Calculated properties

Nb2Y3La3O14 [No. 5] by rSCAN (remark: doubtful: it includes the strain energy of another functional's geometry) => energy of mixing from La3NbO7 and Y3NbO7 in the Cmcm structure 4.664 meV/atom
NbYLa2O7 [No. 40] by WC (remark: doubtful: it includes the strain energy of another functional's geometry) => energy of mixing from La3NbO7 and Y3NbO7 in the Cmcm structure -14.05 meV/atom